r2SCAN on HSE06 geometries predicts that a pair made of La incorporated on the Al sublattice and interstitial O (La_Al–O_i) in alpha-alumina (charge +2, spin 1, about C1 symmetry, nucleus: O with 1 O at 1.32 Å, 1 Al at 1.79 Å and 1 La at 2.52 Å, part of the defect, 3.96 Å from the atom with the most spin) (remark: in a test radical the isotropic part was over 25% off the all-electron value) has an isotropic ¹⁷O hyperfine coupling a of -30.8 MHz and an axial ¹⁷O hyperfine coupling b (A∥ = a + 2b) of -41.8 MHz. HSE06 on r2SCAN geometries predicts that a Ga atom (neighbours O at 1.84, 1.89 and 1.95 Å; nearest metal In at 2.97 Å; 1.75 Å from the defect) with the most spin in its sphere at an O vacancy with one H 2.0 Å away (charge 0; as H on metal; the missing O was bonded to 1 In, 1 Ga and 1 Zn; the metals nearest to the vacant site are Ga at 1.7 Å, In at 2.3 Å, Zn at 2.6 Å, Zn at 2.9 Å and Ga at 3.4 Å) in amorphous In-Ga-Zn oxide (In:Ga:Zn = 2:1:1) (remark: a learned potential made the glass; this form is never the stable one in HSE06) has a net s spin on the atom (in its PAW sphere) of 0.136 electrons, a net p spin on the atom (in its PAW sphere) of 0.124 electrons and a net d spin on the atom (in its PAW sphere) of 0.003 electrons. harmonic transition-state theory on optB88-vdW//rev-vdW-DF2 predicts that the reaction Ru(cod)(CO)3* → Ru(CO)3* + cod* on Ru(0001) precovered with 10.1 H per nm² (1.59 nm² cell, cod: 1,5-cyclooctadiene) (remark: the same calculation in rev-vdW-DF2 missed its lab check on clean surfaces' barriers; the search may have missed a lower arrangement of the layer; only an estimate, as no saddle converged; may be too fast, as any rise to the separated fragments isn't counted) has a log10 of the reaction probability per collision from the gas (300 °C, if the layer doesn't block it) of -0.2. RPBE on r2SCAN geometries gives Na migration by the vacancy mechanism in RuSi [Pm-3m] (on Ru's site, paired with a vacancy of Ru) (remark: not checked against measurements) a solute-vacancy binding energy (positive if they attract) of 0.20 eV. r2SCAN+rVV10//rev-vdW-DF2 gives the reaction C2H2* → CHC* + H* on Al-terminated Ni2Al3(10-11) (remark: the same calculation in rev-vdW-DF2 missed its lab check) an activation barrier from the adsorbed reactant of 1.61 eV and an energy of the transition state relative to the gas-phase reactant of -1.48 eV. r2SCAN+rVV10 predicts that the band of the torsion of OH bonded to Si (2 modes per cell) at the reacting site before the step Zr-O-H* + HfCl4 → Zr-O-HfCl3* + HCl (earlier: ZrCl4 binds at O-H and loses Cl as HCl, then H2O replaces the grafted group's Cl with OH, releasing HCl (three times)) on (101) surface of α-cristobalite SiO2 with 4.9 Q³ silanols/nm² (simulation cell of 1.6 nm²) (remark: such values missed their lab check in r2SCAN+rVV10) has a harmonic wavenumber of the band's lowest mode of 812 cm-1, a harmonic wavenumber of the band's highest mode of 833 cm-1, a harmonic wavenumber (as seen by a field normal to the surface) of 812 cm-1 and a harmonic wavenumber (as seen by a field parallel to the surface) of 823 cm-1. optB86b-vdW on r2SCAN geometries predicts that Ga diffusion by exchange with a vacancy in cobalt disilicide (CoSi2) [Fm-3m] (Si-site substitutional–vacancy pair, vacancy also on the Si site) (remark: the same calculation in r2SCAN missed its lab check; a structure wasn't relaxed in its final electronic state; a saddle isn't fully relaxed; an upper bound) has an activation energy of diffusion at a fixed vacancy concentration of 1.46 eV. r2SCAN on HSE06 geometries gives a pair made of Li incorporated on the Al sublattice and O incorporated on the N sublattice (Li_Al–O_N) in aluminum nitride (AlN) (charge 0, spin 1/2, about Cs symmetry, nucleus: Li with 3 N at 1.92 to 2.35 Å and 1 O at 2.03 Å, part of the defect, 2.35 Å from the atom with the most spin) (remark: the sign means little, as η is near 1) a quadrupole coupling eQVzz/h of ⁷Li of -0.33 MHz. ωB97X-D3(BJ) predicts that the pre-reactive complex for the protonolysis reaction W(CH3)6 + N2H4 → W(NH2NH)(CH3)5 + CH4 in the gas phase (spin-zero state) has an entropy at 298 K and 1 bar relative to the separated reactants of -192.7 J/(mol K) and a total Hirshfeld charge on the first reactant's atoms of -0.25 e. r2SCAN+rVV10 gives a regular Ge-O bond near the interface of HfO2 on Ge(001) (0.0 Å into the Ge from interface 1, the upper (001) face of Ge against HfO2, total charge 0, reaction: Ge-O + H2 → Ge-H + H-O) (remark: one path at one site in one model; the bonds that change differ from those named; an end point may not be fully relaxed; not checked against measurements) a forward barrier of 1.75 eV, a reverse barrier of 1.62 eV and a reaction energy (final less initial state) of 0.14 eV. r2SCAN gives an O atom (bonded to 2 Ga and 1 Zn; 3.40 Å from the defect) at an O vacancy (charge 0; the missing O was bonded to 3 In and 1 Ga; nearest metals In at 1.7 Å, In at 2.3 Å, Ga at 2.5 Å, Ga at 2.8 Å and In at 2.8 Å) in amorphous In-Ga-Zn-O (In:Ga:Zn = 2:3:1) (remark: not checked against measurements; a learned potential made the glass; with the core hole its sign may differ) an initial-state O 1s binding-energy shift (relative to its element's mean in the defect-free film) of -0.02 eV and an initial-state O 1s binding-energy shift (relative to the same atom without the defect) of 0.16 eV. ωB97X-D3(BJ) predicts that the oxidative addition IrCl(CO)3(g) + CH4(g) → IrH(CH3)Cl(CO)3(g) has a Hirshfeld charge on the Ir in the product of 0.12 e. HSE06 on r2SCAN geometries gives a Ga atom (bonded to 5 O at 1.86 to 2.21 Å) in amorphous In-Ga oxide (In:Ga = 1:5) (defect-free, quenched sample 6) (remark: such values missed their lab check; a learned potential made the glass; the sign means little, as η is near 1) a quadrupole coupling C_Q of ⁷¹Ga of -21.0 MHz. transition-state theory on r2SCAN+rVV10 gives the reaction Si-N + H2 → Si-H + H-N of one molecule with one Si-N bond in amorphous Hf2Si2O5N2 (at one 1.78 Å bond picked for a low product, with the attacked Si bonded to 3 O and 1 N, and the leaving N to 3 Si at angles of 116° and 120° to the bond) (remark: not checked against measurements; a learned potential made the glass; no tunnelling or back reaction) a log10 of the prefactor in s⁻¹ (including the zero-point term, 25 °C) of 12.9, a log10 of the prefactor in s⁻¹ (including the zero-point term, 400 °C) of 12.5 and a log10 of the prefactor in s⁻¹ (including the zero-point term, 900 °C) of 12.3. r2SCAN predicts that a Zn atom (bonded to 4 O at 1.93 to 2.03 Å) in amorphous Ga-Zn oxide (Ga:Zn = 5:1) (defect-free, quenched sample 7) (remark: such values missed their lab check; a learned potential made the glass) has a quadrupole coupling C_Q of ⁶⁷Zn of 12.8 MHz and a field-gradient asymmetry η of 0.20. DD-PBE0 on HSE06 geometries gives a pair made of Al incorporated on the Mg sublattice and the Mg vacancy (Al_Mg–V_Mg) in magnesium oxide (MgO) (charge +1, spin 1, about C2v symmetry, nucleus: Mg with 6 O at 2.01 to 2.23 Å, 2.23 Å from the atom with the most spin, mean of 2 alike) a quadrupole coupling eQVzz/h of ²⁵Mg of 7.11 MHz and a net spin on the atom (in its Voronoi cell) of 0.010 electrons. HSE06-D3(BJ)//r2SCAN+rVV10 with a CCSD(T) cluster correction gives the etch step (*N)2(*NH)Si(CH3) + HF(g) + H2O(g) → (*N)2SiF(CH3)···*NH2 + H2O(g) (HF adding across the Si-N back bond (to *NH), with H2O as the proton's relay) on β-Si3N4(0001) surface with 6.0 NH2 groups and 6.0 NH groups per nm² (in-plane cell area of 1.50 nm²) (remark: not checked against measurements) a reaction energy (from the separated reactants to the separated products) of 0.74 eV and a reaction energy (from the separated reactants to the adsorbed products, before desorption) of 0.08 eV. r2SCAN predicts that rhodium aluminide (RhAl) [Pm-3m] (under [110] uniaxial tensile stress) (remark: past the first instability in r2SCAN) has a stiffness of the softest long-wavelength acoustic wave (at 10% tensile strain) of -27.4 GPa, a stiffness of the softest long-wavelength acoustic wave (at 12.5% tensile strain) of -46.0 GPa and a stiffness of the softest long-wavelength acoustic wave (at 20% tensile strain) of -71.0 GPa. ωB97X-D3(BJ) gives RuOF4 + CH3OH → RuO(CH3O)F3 + HF (gas-phase protonolysis) an activation entropy at 298 K and 1 bar (from separated reactants, singlet path) of -164.3 J/(mol K) and a zero-point contribution to the activation enthalpy (from separated reactants, singlet path) of -3.3 kJ/mol. TASK gives an S vacancy with added 2 F near the interface of amorphous HfO2 on monolayer WS2 (1.5 Å into the monolayer WS2 from interface 1) (remark: one site in one model; one charge is only metastable; includes a wider rearrangement of the stack; the same calculation in HSE06 missed its lab check) a transition level above valence band of monolayer WS2 (+1/0) of -0.33 eV and a transition level above valence band of monolayer WS2 (-1/-2) of 1.96 eV. r2SCAN on r2SCAN+rVV10 geometries gives a surface Zn atom (bonded to 4 O; 1.3 Å below the adsorbate-free surface's top heavy atom; one of 2 alike) beside intact adsorbed AlCl3 on hydroxylated wurtzite ZnO(0001) surface with 5.6 OH per nm² in bridge sites (adsorption density 0.92 nm⁻²) (remark: the slab has an unscreened polarization field; partly dissociated, with a bond stretched by over 18%; at best metastable, as a reacted form is lower; a bond of the surface opens) a Bader charge of Zn (ground state) of 1.30 e and a Bader charge of Zn (with the core hole, counting its charge) of 1.86 e. r2SCAN ΔSCF on r2SCAN+rVV10 geometries gives a C atom (bonded to 3 H and Ga; one of 3 alike) of intact adsorbed GaMe3 on bare (101) surface of anatase TiO2 (adsorption density 0.86 nm⁻²) (remark: its lab check passed, but had no case like this) a core-level C 1s binding energy (from the vacuum level of the adsorbate-free surface, calibrated to one measured line) of 288.33 eV. transition-state theory with Eckart tunneling on PW6B95-D3(BJ)//ωB97X-D3(BJ) gives the gas-phase ligand exchange SiHCl3 + In(CH3)3 → SiCl3CH3 + InH(CH3)2 (remark: not checked against measurements) a log10 of the rate constant in cm³ molecule⁻¹ s⁻¹ (100 °C, high-pressure limit) of -27.9, a log10 of the rate constant in cm³ molecule⁻¹ s⁻¹ (200 °C, high-pressure limit) of -25.4, a log10 of the rate constant in cm³ molecule⁻¹ s⁻¹ (300 °C, high-pressure limit) of -23.7 and a log10 of the rate constant in cm³ molecule⁻¹ s⁻¹ (400 °C, high-pressure limit) of -22.4. r2SCAN+rVV10 gives a shorted capacitor of monoclinic (P21/c) ZrO2 (001) between Ni(001) electrodes (8 cation planes thick, clamped to the polar phase's lattice, twofold axis a along the polar phase's long axis, fcc Ni strained to fit the film, abrupt single-domain model, at the narrower of its two interfaces) (remark: not checked against measurements) a distance from the film's outermost cations to the electrode's first plane of 2.59 Å, a buckling of the electrode's first plane of 0.37 Å, a Bader charge of the nearer half of the electrode of 0.65 e/nm², a mean magnetic moment in the electrode's first plane of 0.70 μB, a mean Bader charge of the film's outermost O of -1.26 e and a greatest height of the film's O beyond its outermost cations of 1.12 Å.